We ran r²SCAN+rVV10 on the 197Au Mössbauer spectrum of Ba2AuAl (R3m) and found that its quadrupole splitting (Au) is 3.43 mm/s, its field gradient Vzz (Au) is 32.3 ×10²¹ V/m² and its field gradient's asymmetry (Au) is 0.00.
When Ni2FeSbO6 (R3, rhombohedral) is calculated with r2SCAN meta-GGA, the Neel temperature is 125 K, the mean field temperature is 194 K, the Curie Weiss temperature is -135 K, the magnon bandwidth is 52 meV, the fastest magnon speed is 3.8 km/s and the slowest magnon speed is 2.4 km/s.
We ran r²SCAN with spin–orbit coupling on Ni2Pt9Zn (P4/mmm) and found that its magnetic anisotropy constant is 0.33 MJ/m³ and its magnetic anisotropy energy is 0.18 meV per magnetic atom.
We ran r2SCAN meta-GGA on 193Ir Mössbauer spectroscopy of Sc5Mg2Ir2In (P4/mbm, tetragonal) and found that its quadrupole splitting (Ir) is 3.38 mm/s, its field gradient Vzz (Ir) is 20.5 ×10²¹ V/m² and its field gradient's asymmetry (Ir) is 0.67.
We ran r2SCAN meta-GGA on 197Au Mössbauer spectroscopy of CaAu2Ge (Cmcm, orthorhombic) and found that its quadrupole splitting (Au) is -1.60 mm/s, its field gradient Vzz (Au) is -14.9 ×10²¹ V/m² and its field gradient's asymmetry (Au) is 0.31.
When ZrCo2Zn (Fm-3m, cubic) is calculated with r²SCAN with spin–orbit coupling, the magnetic anisotropy constant is -0.48 MJ/m³ and the magnetic anisotropy energy is -0.083 meV per magnetic atom.
When a-Ti0.8La0.2O1.9/GaN is calculated with r²SCAN with hybrid band edges (remark: a learned potential made the glass; this method failed a lab check: barrier for electrons), the electron barrier is 0.793 eV.
We ran r²SCAN with spin–orbit coupling on CoNi14Cu (Amm2, orthorhombic) and found that its magnetic anisotropy constant is 0.025 MJ/m³ and its magnetic anisotropy energy is 0.0018 meV per magnetic atom.